{"formula": "MgCd4S2Te3", "sg": "R3m", "xc": "PET-MAD-S 1.6 (machine-learned potential)", "bulk modulus [GPa]": 43}
{"formula": "monoclinic BiSb3S6", "sg": "Cm, #8", "xc": "rVV10", "bulk modulus [GPa]": 28}
{"formula": "trigonal Cu3Rh4Ge2", "sg": "P-3m1, #164", "xc": "PBEsol", "bulk modulus [GPa]": 216}
{"formula": "orthorhombic Mg4Al", "sg": "Immm, #71", "xc": "PET-OMAD-S (machine-learned potential)", "bulk modulus [GPa]": 38}
{"formula": "orthorhombic Hf4Si3Ge", "sg": "Pmm2, #25", "xc": "PBEsol", "bulk modulus [GPa]": 120}
{"formula": "KRbNa2S2", "sg": "P4mm", "xc": "PBEsol", "bulk modulus [GPa]": 25}
{"formula": "Ga2Al2BAs5", "sg": "R3m", "xc": "PBEsol", "bulk modulus [GPa]": 77}
{"formula": "monoclinic Ba2Ga4Se3STe4", "sg": "Pm, #6", "xc": "PET-MAD-S 1.6 (machine-learned potential)", "bulk modulus [GPa]": 27}
{"formula": "SrB2O4", "sg": "Cccm", "xc": "SevenNet-l3i5 (machine-learned potential)", "bulk modulus [GPa]": 88}
{"formula": "hexagonal FrLuS2", "sg": "P63/mmc, #194", "xc": "PET-MAD-S 1.6+D3(BJ) (machine-learned potential)", "bulk modulus [GPa]": 47}
{"formula": "tetragonal La3ZnCd2", "sg": "P4/mmm, #123", "xc": "r²SCAN", "bulk modulus [GPa]": 47}
{"formula": "tetragonal Ba2MgAu", "sg": "P4/mmm, #123", "xc": "PBEsol", "bulk modulus [GPa]": 25}